Calculated properties

Compound	System	Theory	Remark	Result
a free-standing (101) film of 8 cation layers cut from monoclinic (P21/c) Hf0.5Zr0.5O2	Hf and Zr in alternate planes, bare	one-shot HSE06 on r2SCAN+rVV10 orbitals and geometries	not checked against measurements; the k-mesh can miss a band edge	ionisation potential averaged over the two faces 7.08 eV; electron affinity averaged over both surfaces 1.38 eV; calculated bandgap energy (counting any surface states) 5.70 eV
a free-standing (110) film of 8 cation layers cut from zinc blende (F-43m) AlN	indexed on a 4.4 × 4.4 × 4.4 Å cell, bare	HSE06 on r2SCAN+rVV10 geometries	not checked against measurements; the k-mesh can miss a band edge	ionisation potential averaged over the two faces 6.38 eV; electron affinity averaged over both surfaces 2.40 eV; calculated bandgap energy (counting any surface states) 3.98 eV
isolated slab with 8 metal-atom layers built from bulk ferroelectric Pca21 HfO$_2$ in the (011) orientation	polar direction [001], 1×2 periodicity, adsorbed F⁻ (positive face) and F substituting for lattice O (negative face), each at 3 per 74 Å² cell	r2SCAN+rVV10	not checked against measurements; it may have no barrier to the lower form; only metastable; the k-mesh can miss a band edge	ionization potential E$_{vac}$ − E$_{VBM}$ at the positively polarized surface 7.40 eV; IP on the negative side of the polarization 6.78 eV; E$_{vac}$ − E$_{CBM}$ at the positive polar face 3.20 eV; electron affinity of the negative polar surface 2.58 eV; calculated bandgap energy (counting any surface states) 4.21 eV
unsupported 6-cation-layer slab model of the rutile (P42/mnm) TiO$_2$ (101) surface	2×1 lateral supercell (A = 50 Å²), top and bottom surfaces each carrying 7 H$_2$O	r2SCAN+rVV10	not checked against measurements; some molecules are loosely bound and turn easily; sensitive to the arrangement of H; the k-mesh can miss a band edge	ionization energy of the surface with the higher vacuum level 6.94 eV; IP (surface with the lower vacuum level) 6.82 eV; EA (higher-vacuum-level surface) 4.56 eV; electron affinity of the surface with the lower vacuum level 4.43 eV; calculated bandgap energy (counting any surface states) 2.38 eV
a free-standing (101) film of 8 cation layers cut from polar orthorhombic (Pca21) ZrO2	polar axis c, with 1 × (F⁻ added on the positive face and O replaced by F on the negative face) per 37 Å² cell	HSE06 on r2SCAN+rVV10 geometries	this method missed its lab check; the k-mesh can miss a band edge	ionization energy from the bulk VBM at the positive polar surface 7.61 eV; ionization energy from the bulk VBM at the negative polar surface 8.28 eV
a free-standing (0001) film of 2 cation layers cut from wurtzite (P63mc) ZnO	bare, faces named by its polarization as cut	HSE06 on r2SCAN+rVV10 geometries	not checked against measurements; the film left that phase as it relaxed, and what it became depends on the search; the k-mesh can miss a band edge	ionization potential E$_{vac}$ − E$_{VBM}$ at the positively polarized surface 6.09 eV; IP on the negative side of the polarization 6.11 eV; E$_{vac}$ − E$_{CBM}$ at the positive polar face 2.91 eV; electron affinity of the negative polar surface 2.93 eV; calculated bandgap energy (counting any surface states) 3.18 eV